Crystal	System	Theory	Remark	Result
amorphous Ga-Zn oxide (Ga:Zn = 2:1)	O atom (bonded to 3 Ga and 1 Zn; 3.23 Å from the defect) at an O vacancy (charge 0; the missing O was bonded to 2 Ga and 1 Zn; nearest metals Ga at 1.5 Å, Ga at 1.5 Å, Zn at 2.3 Å, Ga at 2.9 Å and Ga at 3.3 Å)	LAK on r2SCAN geometries	such values missed their lab check; a learned potential made the glass	¹⁷O C_Q 3.33 MHz
a-InZnO (In:Zn = 1:3)	O atom (bonded to 1 In and 3 Zn at 1.95 to 2.13 Å), quenched sample no. 6, free of defects	DFT (r2SCAN)	such values missed their lab check; a learned potential made the glass	¹⁷O C_Q -1.82 MHz; electric-field-gradient (EFG) asymmetry η 0.28
a-InGaO (In:Ga = 1:5)	O atom (bonded to 1 In and 2 Ga at 1.83 to 2.16 Å), quenched sample no. 4, free of defects	HSE06 on r2SCAN geometries	such values missed their lab check; a learned potential made the glass; the sign means little, as η is near 1	¹⁷O C_Q 3.74 MHz
amorphous In-Ga-Zn oxide (In:Ga:Zn = 2:1:3)	O atom (bonded to 2 In and 2 Zn; 3.03 Å from the defect) at an O vacancy (charge 0; the missing O was bonded to 2 In and 1 Zn; nearest metals Zn at 1.3 Å, In at 2.1 Å, In at 2.2 Å, Ga at 2.9 Å and Ga at 3.0 Å)	DFT (r2SCAN)	such values missed their lab check; a learned potential made the glass	¹⁷O C_Q 3.73 MHz; electric-field-gradient (EFG) asymmetry η 0.40